First-principles data

Task: estimate the r2SCAN result for an ordinary near-interface N atom in the Si₃N₄/Si(001) system (0.1 Å into the Si from interface 1, total charge +1, reaction: H in a bond of the channel → H on the interface's N) (remark: one path at one site in one model; not checked against measurements).
Answer: activation energy of the forward reaction 1.12 eV

Q: What does HSE06 give for a regular Ga–O bond near the a-SiO₂/β-Ga₂O₃(2̄01) interface (0.0 Å into the β-Ga2O3 from interface 1, total charge 0, reaction: Ga-O + HCl → Ga-Cl + H-O) (remark: one path at one site in one model; the bonds that change differ from those named; not checked against measurements)?
A: The activation energy of the forward reaction is 1.39 eV, the reverse energy barrier is 1.62 eV and the energy of reaction (final minus initial state) is -0.23 eV.

Q: What does r2SCAN+rVV10 give for an O vacancy near the interface of SiO2 on the polar faces of GaN (3.0 Å into the amorphous SiO2 from interface 1, the Ga face, (0001), of GaN against SiO2, total charge 0, reaction: among the atoms of Si-Si + HF, a step that breaks Ga-F, Si-Si and O-H and forms Ga-H, Si-F and Si-F) (remark: one path at one site in one model; a more direct path may be much lower; more than one step, with one saddle converged; not checked against measurements)?
A: The activation energy of the forward reaction is 1.32 eV and the reverse energy barrier is 2.50 eV.

Q: What does HSE06 give for a Ge DB backed by three Ge atoms near the Ge(001)/HfO₂ interface (0.6 Å into the Ge from interface 1, the upper (001) face of Ge against HfO2, total charge 0, reaction: Ge-H → H in one of that atom's back bonds) (remark: one path at one site in one model; the bonds that change differ from those named; the reactants have a lower arrangement; not checked against measurements)?
A: The activation energy of the forward reaction is 0.42 eV and the energy of reaction (final minus initial state) is 0.28 eV.

Task: estimate the RPBE result for a regular Hf-O bond near the interface of amorphous HfO2 on amorphous SiO2 (0.9 Å into the amorphous HfO2 from interface 2, total charge 0, reaction: Hf-O + H2 → Hf-H + H-O) (remark: one path at one site in one model; the bonds that change differ from those named; not checked against measurements).
Answer: activation energy of the forward reaction 1.25 eV, reverse energy barrier 0.70 eV and energy of reaction (final minus initial state) 0.55 eV

Task: estimate the HISS result for a dangling bond of As3≡Ga• type near the GaAs(110)/HfO₂ interface (1.0 Å into the GaAs from interface 1, the upper (110) face of GaAs against HfO2, total charge +1, reaction: Ga-H + H on an anion → bare Ga + H2) (remark: one path at one site in one model; the reactants have a lower arrangement; not checked against measurements).
Answer: activation energy of the forward reaction 0.65 eV and energy of reaction (final minus initial state) 0.23 eV

Q: What does RPBE give for Si_2O≡Si dangling bond near the Si(001)/Al₂O₃ interface (0.6 Å into the Si from interface 2, the lower (001) face of Si against Al2O3, total charge 0, reaction: Si• + HCl → Si-Cl + H) (remark: one path at one site in one model; the released atom ends up bonded, not free; an end point may not be fully relaxed; the climb out of an intermediate well exceeds this barrier; more than one step, with one saddle converged; the path dips below its start; not checked against measurements)?
A: The activation energy of the forward reaction is 0.32 eV.

Task: estimate the r2SCAN result for a regular Si-O bond near the interface of HfO2/nitrided SiO2 on Si(001) (1.4 Å into the amorphous SiO2 from interface 2, the first interface of SiO2 with HfO2, total charge 0, reaction: Si-O + H2 → Si-H + H-O) (remark: one path at one site in one model; an end point may not be fully relaxed; the path dips below its start; the reactants have a lower arrangement; not checked against measurements).
Answer: activation energy of the forward reaction 2.08 eV and energy of reaction (final minus initial state) 1.57 eV

Task: estimate the HISS result for an As• defect bonded to one each of Al, Ga and In near the Al₂O₃/In₀.₅Ga₀.₅As(001) (As-terminated) interface (1.1 Å into the In0.5Ga0.5As from interface 1, the upper As-terminated (001) face of In0.5Ga0.5As against Al2O3, total charge 0, reaction: among the atoms of As• + NH3, a step that breaks As-As and N-H and forms As-H and As-N) (remark: one path at one site in one model; a more direct path may be much lower; an end point may not be fully relaxed; not checked against measurements).
Answer: activation energy of the forward reaction 1.26 eV and reverse energy barrier 0.52 eV

Q: What does HISS give for a (Al2Ga)≡N• dangling bond near the SiO₂/polar Al₀.₂₅Ga₀.₇₅N interfaces (0.8 Å into the Al0.25Ga0.75N from interface 2, the N face, (000-1), of Al0.25Ga0.75N against SiO2, total charge 0, reaction: N-H + H′2 → N-H′ + HH′) (remark: one path at one site in one model; not checked against measurements)?
A: The activation energy of the forward reaction is 1.76 eV, the reverse energy barrier is 1.76 eV and the energy of reaction (final minus initial state) is 0.00 eV.

Task: estimate the r2SCAN result for a missing nitrogen atom near the interface of Al₀.₂₅Ga₀.₇₅N coherently grown on GaN(0001) (1.6 Å into the GaN from interface 1, the Ga face, (0001), of GaN against Al0.25Ga0.75N, total charge +1, reaction: the N vacancy + H2 → 2 H on its cations) (remark: one path at one site in one model; not checked against measurements).
Answer: activation energy of the forward reaction 0.12 eV, reverse energy barrier 1.97 eV and energy of reaction (final minus initial state) -1.85 eV

Q: What does r2SCAN+rVV10 give for a normal Si-O bond in the near-interface region of SiO₂ on Si-strained Si₀.₇₅Ge₀.₂₅(001) (0.8 Å into the amorphous SiO2 from interface 1, total charge 0, reaction: Si-O + HF → Si-F + H-O) (remark: one path at one site in one model; not checked against measurements)?
A: The activation energy of the forward reaction is 1.72 eV, the reverse energy barrier is 0.40 eV and the energy of reaction (final minus initial state) is 1.32 eV.

Task: estimate the RPBE result for a regular near-interface Si-O bond for (100)-oriented orthorhombic Hf₀.₅Zr₀.₅O₂ on amorphous SiO₂ (0.6 Å into the amorphous SiO2 from interface 1, total charge 0, reaction: Si-O + HCl → Si-Cl + H-O) (remark: one path at one site in one model; not checked against measurements).
Answer: activation energy of the forward reaction 2.93 eV, reverse energy barrier 1.76 eV and energy of reaction (final minus initial state) 1.17 eV

Task: estimate the r2SCAN result for a carbon dangling bond with three silicon back bonds near the interface between SiO₂ and the polar surfaces of 4H-SiC (0.8 Å into the 4H-SiC from interface 2, the C face, (000-1), of 4H-SiC against SiO2, total charge 0, reaction: C-F → bare C + F in a nearby bond) (remark: one path at one site in one model; a lower spin state wasn't relaxed; not checked against measurements).
Answer: activation energy of the forward reaction 4.56 eV

Q: What does r2SCAN give for a near-interface N dangling bond back-bonded to three Al atoms in Al₂O₃/Al₀.₂₅Ga₀.₇₅N(0001) (1.1 Å into the Al0.25Ga0.75N from interface 2, the N face, (000-1), of Al0.25Ga0.75N against Al2O3, total charge 0, reaction: N-H → bare N + H on a nearby anion) (remark: one path at one site in one model; not checked against measurements)?
A: The activation energy of the forward reaction is 1.58 eV, the reverse energy barrier is 0.34 eV and the energy of reaction (final minus initial state) is 1.24 eV.

Task: estimate the HSE06 result for a regular Si-N bond near the interface of nitrided SiO₂ on Si(001) (1.5 Å into the amorphous SiO2 from interface 1, total charge 0, reaction: Si-N + NH3 → Si-NH2 + H-N) (remark: one path at one site in one model; not checked against measurements).
Answer: activation energy of the forward reaction 0.78 eV, reverse energy barrier 0.33 eV and energy of reaction (final minus initial state) 0.46 eV